Calculated properties

According to DFT-r2SCAN, tetragonal Ba2Pd4Ga3Si (space group P-4m2) has an average volume per atom of 21.0 A^3/atom.